We ran revPBE on Cs4BaBr6 (R-3c) and found that its calculated lowest direct band-gap energy E_dir is 4.547 eV.

We ran PBEsol on caesium peroxide (Immm) (uniaxially strained by +3% along [001], zero transverse strain) and found that its lowest zone-center optical phonon frequency (negative if imaginary) is 68.61 cm^-1, its average ε_∞ is 3.237 and its directionally averaged long-wavelength refractive index is 1.799.

We ran LDA on FeNi3CuAl3 (P4mm) and found that its calculated E_gap is 0.00 eV.

When HfZr2TiN4 (Imm2) is calculated with PET-MAD-S 1.6 (machine-learned potential), the cell volume per atom is 11.3 Å3/atom.

When ReFePt2 (Pmmm) (on the lattice of MnFePt2) is calculated with PBE, the average DOS within approximately ±0.4 eV of the Fermi level is 1.111 states/eV per atom and the maximum atom-resolved spin moment is 2.723 μ_B.

We ran PBE on NaPt3Al (P6/mmm) (-2% uniaxial strain along [0001]) (remark: doubtful) and found that its average DOS within approximately ±0.2 eV of the Fermi level is 0.323 states/eV per atom.

We ran PET-MAD-S 1.6 (machine-learned potential) on HfTiNi2Sn2 (Pmn21) and found that its lowest zone-center optical phonon frequency (negative if imaginary) is 77.54 cm^-1.

We ran PBE on ScNiSb (F-43m) (lattice parameters set to ScPtSb values) and found that its maximum atom-resolved spin moment is 0.000 μ_B.

When AlInGa2S6 (R3) ((0001) biaxial strain, ε = +2.4%) is calculated with TPSS, the calculated E_gap is 0.96 eV.

We ran PBE on Ba2TaTiO6 (Fm-3m) and found that its average DOS within approximately ±0.2 eV of the Fermi level is 0.239 states/eV per atom, its polycrystalline shear modulus in the Voigt-Reuss-Hill approximation is 98.63 GPa, its Hill Young's modulus E_H is 246.2 GPa, its stiffness matrix element C11 is 295.8 GPa, its stiffness matrix element C12 is 96.57 GPa and its stiffness matrix element C44 is 97.98 GPa.

When SrCaTi2O6 (I-42m) (uniaxial [110] strain of -1%) is calculated with CHGNet 0.3.0 (machine-learned potential), the total energy per atom referenced to zero strain is 0.224 meV atom⁻¹ and the uniaxial stress σ (positive in tension) is -1.624 GPa.

We ran r2SCAN on PtAsCu6 (Fm-3m) and found that its calculated E_gap is 0.00 eV.